SevenNet-l3i5 (machine-learned potential) predicts that ordered Mg0.5Cd0.5Te (space group R3m, rhombohedral) has an energy relative to the Cm phase of -1.81 meV atom⁻¹.

revPBE predicts that SiSn (space group P63mc) has an energy relative to the Cm phase of -201.8 meV atom⁻¹.